First-principles data

| Compound | Space group | System | Theory | Remark | Result |
|---|---|---|---|---|---|
| cubic Ir | Fm-3m | free-standing (110) slab, 1.36 nm thick,, thickness of 10 atomic planes | PBEsol on rescaled r²SCAN geometries | not checked against measurements | energy per atom relative to the bulk crystal at 0 K 0.433 eV atom⁻¹; effective surface energy γ$_{eff}$ at 0 K (excess energy per nominal area) 3.34 J/m² |
| aqueous equilibrium [CeF5(H2O)]²⁻ ⇌ [CeF5(OH)]³⁻ + H⁺ | - | - | r²SCAN-D4/SMD//B3LYP-D4 with 12 explicit outer waters | the same calculation in ωB97M-V/SMD missed its lab check; the method's mean absolute error on like measurements is 2.6 log units; Ce's f orbital was held fixed, which can move it by several kJ/mol | pKa (25 °C) 7.8 |
| gas-phase reaction BH2Et → BHEt + H | - | - | PBE0-D3(BJ) | not checked against measurements | BDE at 298 K 417.2 kJ/mol; ΔS of reaction at T = 298 K and p = 1 bar 119 J/(mol K) |
| an isolated pair of neutral Be and Na atoms | - | lowest electronic state found, spin-unrestricted | scalar-relativistic r²SCAN | - | net number of unpaired electrons at 1.2 Å 1; net number of unpaired electrons at 1.3 Å 1; net number of unpaired electrons at 1.4 Å 1; net number of unpaired electrons at 1.5 Å 1; net number of unpaired electrons at 1.6 Å 1; net number of unpaired electrons at 1.8 Å 1 |
| acac/Ni(111) | - | 1.32 nm² cell, acac: acetylacetonate | r²SCAN+rVV10//rev-vdW-DF2 | not checked against measurements; its magnetic state may differ from rev-vdW-DF2's | adlayer energy of formation normalized per adsorbate, 2.3 adsorbates per nm², reference gases CH$_{4}$, H$_{2}$O and H$_{2}$ 4.50 eV; adlayer energy of formation normalized per adsorbate, 3.0 adsorbates per nm², reference gases CH$_{4}$, H$_{2}$O and H$_{2}$ 4.74 eV; adlayer energy of formation normalized per adsorbate, 3.8 adsorbates per nm², reference gases CH$_{4}$, H$_{2}$O and H$_{2}$ 5.07 eV; adlayer energy of formation normalized per adsorbate, 4.5 adsorbates per nm², reference gases CH$_{4}$, H$_{2}$O and H$_{2}$ 5.33 eV |
| lone Ir ad-atom directly on GaN(10-10), with no layer in between | - | - | r²SCAN+rVV10 | - | shortest adatom–N bond length at the global-minimum site 1.89 Å; height above the topmost atom of the clean surface at the most stable adsorption site 1.55 Å; Bader partial charge at the energetically preferred site -0.05 e; adatom local spin magnetic moment, magnitude, by Hirshfeld analysis at the energetically most favourable site 0.90 Bohr magnetons |
| amorphous SiO2 with 4.1 OH per nm² | - | adsorbed product of the step O-H* + SiMe3(OEt) → O-SiMe2(OEt)* + CH4, coverage 0.69 per nm² | r²SCAN on r²SCAN+rVV10 geometries | one small patch, and a learned potential made the glass; the surface is metastable, as it has a lower form; the product may have lower forms | adsorbate-induced vacuum level shift relative to the adsorbate-free surface -0.18 eV |
| HfF$_{4}$ (100) | - | reaction Hf(C2H5)* + F* + C2H6(g) → Hf(C2H5)2* + HF(g) at a top Hf atom (originally bonded to 6 F), periodic surface cell, 1.52 nm² in area | r²SCAN+rVV10 | not checked against measurements | reaction energy of ligand uptake 2.91 eV |
| monoclinic ZrO$_{2}$ | - | La-on-Zr substitution, charge 0, spin 1/2, about C1 symmetry, nucleus: Zr with 7 O at 2.03 to 2.47 Å, 2.05 Å from the atom with the most spin | hybrid DFT (HSE06) | a lower, rearranged state exists; the isotropic part is numerically unsure by about 3 MHz; the isotropic part lacks core polarization | A(⁹¹Zr) principal value (smallest in magnitude) 12.6 MHz; ⁹¹Zr hyperfine interaction tensor eigenvalue of second-largest magnitude 14.0 MHz; largest-magnitude principal value of the ⁹¹Zr hyperfine tensor 15.8 MHz |
| Si$_{0.5}$Ge$_{0.5}$(100)-(2×1) with one H per dimer atom | - | etch step (*Ge)(*GeH)(*Si)SiH + HF(g) + H2O(g) → (*Ge)(*GeH)(*Si)SiF + H2(g) + H2O(g) (HF replacing H, with H2O as the proton's relay), bonded neighbors of one Si in the initial state: H (1.49 Å), Si (2.36 Å), Ge (2.40 Å), Ge (2.45 Å), lateral cell area 1.22 nm² | rev-vdW-DF2//r²SCAN+rVV10 | r2SCAN+rVV10 missed its lab check on barriers; one random arrangement of the alloy | activation barrier relative to the adsorbed state 0.93 eV; transition-state energy relative to the separated reactants 0.26 eV; reverse barrier from the adsorbed products 1.60 eV; overall activation barrier including product desorption (maximum energy increase from any state to a subsequent one) 0.93 eV |
| gaseous NiO | - | name: nickel monoxide | r²SCAN-D4//ωB97X-D3(BJ) | not checked against measurements; a ground state's spin is unsure | electron affinity (adiabatic) 1.48 eV; vertical detachment energy (VDE) of the anion 1.53 eV |
| the gas-phase dissociative ionization e⁻ + CHFClBr → CHFBr⁺ + Cl + 2 e⁻ | - | - | CCSD(T)//ωB97X-D3(BJ) | - | thermodynamic threshold (T = 0 K) 11.71 eV |